Simulation summary

We ran GGA-PBEsol on NaTl₂TaO₄ in No. 8 and found that its formation energy is -1.83 eV/atom.

We ran HSE on NaSbW₂O₈ in No. 82 and found that its formation energy is -1.89 eV/atom.

We ran r2SCAN+D3(BJ)-ATM on Mo₅Nb₃ in No. 123 and found that its formation energy is -0.13 eV/atom.

We ran vdW-DF3-opt1 on ZrPtAl in No. 189 and found that its formation energy is -1.07 eV/atom.

When In3Al2NP4 in Imm2 is calculated with SevenNet-l3i5 (machine-learned potential), the formation energy is -0.37 eV/atom.

We ran GGA-PBEsol on LaY2Cd in Pmm2 and found that its formation energy is -0.10 eV/atom.

We ran r²SCAN on MgAu₂ZnGa in No. 156 and found that its formation energy is -0.36 eV/atom.

We ran r²SCAN on In₄TeN₃ in No. 221 and found that its formation energy is 0.77 eV/atom.

We ran GGA-PBEsol on KO2F2 in C2/m and found that its formation energy is -1.11 eV/atom.

When Sc₄BiAs₂Te in No. 65 is calculated with GGA-PBEsol, the formation energy is -1.12 eV/atom.

We ran SG4 on ordered Cd₀.₅Mg₀.₅Se in No. 26 and found that its formation energy is -0.84 eV/atom.

When Ga3AlAs2Bi2 in P3m1 is calculated with r²SCAN, the formation energy is -0.20 eV/atom.

When Li2TlPBr6 in R-3 is calculated with PET-OMat-S (machine-learned potential), the formation energy is -1.02 eV/atom.

We ran PET-MAD-S 1.6 (machine-learned potential) on La₂ZnIn in No. 25 and found that its formation energy is -0.47 eV/atom.

We ran optB88-vdW on CoNiCu10 in C2/m (remark: doubtful: it includes the strain energy of another functional's geometry) and found that its formation energy is 0.06 eV/atom.

When ScNi2Si2 in I4/mmm is calculated with LDA (remark: doubtful: it includes the strain energy of another functional's geometry), the formation energy is -0.84 eV/atom.

We ran r2SCAN+SOC on ZrCu₂Hg in No. 225 and found that its formation energy is -0.20 eV/atom.

When MgZn₇S₅Se₃ in No. 156 is calculated with GGA-PBEsol, the formation energy is -0.81 eV/atom.

When MgHfAgZn in No. 216 is calculated with BEEF-vdW, the formation energy is -0.08 eV/atom.

When HgCd₅S₃Se₃ in No. 156 is calculated with HSE, the formation energy is -0.68 eV/atom.

When HfNiSi₂ in No. 31 is calculated with HSE, the formation energy is -0.60 eV/atom.

We ran r²SCAN on InGaBP3 in P63mc and found that its formation energy is -0.10 eV/atom.

When YHfAu₂Ge₂ in No. 164 is calculated with r²SCAN (remark: doubtful: it relaxed to a cell whose proportions differ from the given one's by over 8%), the formation energy is -0.64 eV/atom.

We ran GGA-PBEsol on Ga4PAs3 in Amm2 and found that its formation energy is -0.33 eV/atom.

When Mo2GeSi3 in P4mm is calculated with r²SCAN, the formation energy is -0.36 eV/atom.

When BeZn₂CdTe₄ in No. 111 is calculated with PET-OMAD-S+D3(BJ) (machine-learned potential), the formation energy is -0.28 eV/atom.

We ran OFR2 on BaLaAuO₄ in No. 107 and found that its formation energy is -2.04 eV/atom.

When CaTaVO6 in Cm is calculated with HSE, the formation energy is -2.89 eV/atom.

We ran r²SCAN on MgBe₂ZnSe₄ in No. 111 and found that its formation energy is -0.99 eV/atom.

We ran HSE on Rb₂PtC₂ in No. 164 and found that its formation energy is -0.13 eV/atom.

We ran r²SCAN on AgZn₃InSe₅ in No. 1 and found that its formation energy is -0.71 eV/atom.

When PtRhCu2 in Cmmm is calculated with r²SCAN, the formation energy is 0.01 eV/atom.